Computed values

Calculations on the reaction PH3(g) → PH2* + H* (dissociative adsorption) at the two atoms of one dimer (bare Si and bare Si) on clean Si(001)-2×1, with one Sb atom in the nearest like top site that isn't bonded to the site (2.36 nm² cell) with transition-state theory on r2SCAN+rVV10 (remark: this method missed its lab check on barriers) yield a common logarithm of the barrier-crossing frequency per free site, in s⁻¹, from the gas at 1 Torr and 1000 °C of 4.5. Calculations on the reaction GeH2(g) + Cl* → GeH2Cl* (insertion in a surface bond) at a surface Si atom on Si(001)-(2×1):Cl (surface supercell of 2.36 nm²) with transition-state theory on ωB97M-V//r2SCAN+rVV10 (remark: not checked against measurements) yield a common logarithm of the barrier-crossing frequency per free site, in s⁻¹, from the gas at 1 Torr and 400 °C of 2.5, a common logarithm of the barrier-crossing frequency per free site, in s⁻¹, from the gas at 1 Torr and 600 °C of 2.3, a common logarithm of the barrier-crossing frequency per free site, in s⁻¹, from the gas at 1 Torr and 800 °C of 2.3, a common logarithm of the barrier-crossing frequency per free site, in s⁻¹, from the gas at 1 Torr and 1000 °C of 2.2, a log10 k (s⁻¹) for barrier crossing from the adsorbed state, 400 °C of 11.3 and a log10 k (s⁻¹) for barrier crossing from the adsorbed state, 600 °C of 11.5. Calculations on the reaction Ge-H* + SiCl4 → Ge-SiCl3* + HCl (ligand exchange on a hydrogen-ended surface) on H-passivated Ge(100)-(2×1), each dimer atom bonded to one H (surface supercell of 1.28 nm²) with transition-state theory on rev-vdW-DF2//r2SCAN+rVV10 (remark: not checked against measurements) yield a common logarithm of the barrier-crossing frequency per free site, in s⁻¹, from the gas at 1 Torr and 100 °C of -15.3, a common logarithm of the barrier-crossing frequency per free site, in s⁻¹, from the gas at 1 Torr and 200 °C of -11.5, a common logarithm of the barrier-crossing frequency per free site, in s⁻¹, from the gas at 1 Torr and 300 °C of -9.0, a common logarithm of the barrier-crossing frequency per free site, in s⁻¹, from the gas at 1 Torr and 400 °C of -7.3, a log10 k (s⁻¹) for barrier crossing from the adsorbed state, 100 °C of -7.5 and a log10 k (s⁻¹) for barrier crossing from the adsorbed state, 200 °C of -3.1. With transition-state theory on HSE06-D3(BJ)//r2SCAN+rVV10, we obtain for the etch step F2(g) → F (on a further Ge and a further Si) + F (on the site's own Si), with the surface's Ge-Si parted (the first reaction of F2 near the Si-Ge dimer bond of (*Ge)2(*GeF)SiF) on 2×1-reconstructed Si<sub>0.5</sub>Ge<sub>0.5</sub>(100) surface, one F per dimer atom (initial bond lengths at one Ge site: Ge–F 1.74 Å, Ge–Si 2.40, 2.41, 2.46 Å, cell area 1.22 nm²) (remark: r2SCAN+rVV10 missed its lab check on barriers; another bond may react more easily; one random arrangement of the alloy; the saddle may be that of another motion) a log10 of the gas-surface reaction rate per open site in s⁻¹ at 1 Torr and 25 °C, gas phase as the initial state of 3.2, a log10 of the gas-surface reaction rate per open site in s⁻¹ at 1 Torr and 250 °C, gas phase as the initial state of 3.4 and a log10 of the gas-surface reaction rate per open site in s⁻¹ at 1 Torr and 600 °C, gas phase as the initial state of 3.6. Calculations on the reaction O-HfBr3* + H → O-HfBr2* + HBr (ligand's removal by a hydrogen atom; following O-H* + HfBr4 → O-HfBr3* + HBr; the grafted Hf is bonded to one O and one OH of the surface) on α-cristobalite SiO<sub>2</sub>(101) with 4.9 single Si-OH groups per nm² (surface supercell of 1.63 nm²) with transition-state theory on rev-vdW-DF2//r2SCAN+rVV10 (remark: not checked against measurements; a lower path may exist; the products lie above the transition state) yield a common logarithm of the barrier-crossing frequency per free site, in s⁻¹, from the gas at 1 Torr and 100 °C of -0.8, a common logarithm of the barrier-crossing frequency per free site, in s⁻¹, from the gas at 1 Torr and 200 °C of 0.4, a common logarithm of the barrier-crossing frequency per free site, in s⁻¹, from the gas at 1 Torr and 300 °C of 1.2 and a common logarithm of the barrier-crossing frequency per free site, in s⁻¹, from the gas at 1 Torr and 400 °C of 1.8. With transition-state theory on HSE06-D3(BJ)//r2SCAN+rVV10, we obtain for the reaction C2H2(g) → C2H2* (addition to dangling bonds; one C atom bonds to the bare site) at a bare C atom on otherwise hydrogen-covered 4H-SiC(000-1) (H adsorbed on a neighbouring C atom, 0.98 nm² slab cell) (remark: r2SCAN+rVV10 missed its lab check on barriers) a common logarithm of the barrier-crossing frequency per free site, in s⁻¹, from the gas at 1 Torr and 1100 °C of 3.9, a common logarithm of the barrier-crossing frequency per free site, in s⁻¹, from the gas at 1 Torr and 1350 °C of 4.0 and a common logarithm of the barrier-crossing frequency per free site, in s⁻¹, from the gas at 1 Torr and 1600 °C of 4.1. Calculations on the etch step CF3I(g) → CF2 (on 1 N) + F (on 1 Si) + I (on 1 Si) (CF3I breaking its C-I bond) on bare β-Si<sub>3</sub>N<sub>4</sub>(0001) slab (in-plane cell area of 1.50 nm²) with transition-state theory on rev-vdW-DF2//r2SCAN+rVV10 (remark: not checked against measurements; the surface is metastable, as it has a lower form) yield a log10 of the elementary-step rate per free surface site in s⁻¹ from the gas at p = 1 Torr and T = 250 °C of -1.2, a log10 of the elementary-step rate per free surface site in s⁻¹ from the gas at p = 1 Torr and T = 600 °C of 0.0, a log₁₀ of the surface reaction rate constant k (s⁻¹) from the adsorbed state at 25 °C of -10.5, a log₁₀ of the surface reaction rate constant k (s⁻¹) from the adsorbed state at 250 °C of -0.4 and a log₁₀ of the surface reaction rate constant k (s⁻¹) from the adsorbed state at 600 °C of 5.0. Calculations on the reaction SiH4(g) → SiH3* + H* (dissociative adsorption; SiH3 goes to the Al adatom and H to the N rest atom) at an adatom and the nearest rest atom (bare Al and bare N) on Al-adatom-stabilized clean AlN(000-1)-(2×2) surface (surface supercell of 1.00 nm²) with transition-state theory on rev-vdW-DF2//r2SCAN+rVV10 (remark: r2SCAN+rVV10 missed its lab check on barriers; a lower path may exist) yield a common logarithm of the barrier-crossing frequency per free site, in s⁻¹, from the gas at 1 Torr and 1600 °C of 4.6.